Computed values

At the GGA-PBEsol level, Sr2Pt2Sn (space group C2/c, monoclinic) (remark: without LO-TO splitting) shows a highest phonon wavenumber at q = 0 (without LO–TO splitting) of 175 cm^-1.
At the optPBE-vdW level, a neutral carbon monovacancy (V_C) (site 8 of 8) in W3Si5C8 (space group Pm, monoclinic) (64-atom host supercell, chemical potentials taken from the elemental phases) (remark: doubtful: it includes the strain energy of another functional's geometry) shows an E_f of 0.99 eV.
According to PET-OMat-S (machine-learned potential), the (110) surface of Nb4Ru5Ni (space group C2/m, monoclinic) (t_film = 8.0 Å) has a surface formation energy of 2.47 J m⁻².
According to v2-sregTM, a sulfur substitutional on phosphorus (S_P) in ordered SrPd2P0.5Sb1.5 (space group P-4m2, tetragonal) (sublattice concentration 1/4) has a near-Fermi-level density of states (DOS, window half-width ≈ 0.4 eV) of 0.480 states/eV per atom.